With r2SCAN, harmonic, we obtain for La3YI2O12Cl2 (P21212) (element: I) an RMS displacement of I along one axis at 298 K (r2SCAN) of 0.064 Å.